Simulation summary

According to rev-vdW-DF2, the N2H4* → NH2NH* + H* step on the (0001) facet of Ru precovered with 1.3 COD per nm² (1.59 nm² cell, cod: 1,5-cyclooctadiene) (remark: this method missed its lab check on clean surfaces' barriers; the clean surface's cell may differ in width) has a difference in gas-referenced transition-state energy between the covered and clean surfaces (covered − clean) of 0.34 eV.